Simulation summary

1. ZrRuN2 in #12: r2SCAN meta-GGA average Ru-site bond length (6 nearest neighbors) 2.185 Å
2. CuRuI6 in C2/m: r2SCAN+D3(BJ) average Ru-site bond length (6 nearest neighbors) 2.671 Å
3. Ru2TaHfO8 in #12: r2SCAN meta-GGA average Ru-site bond length (6 nearest neighbors) 2.018 Å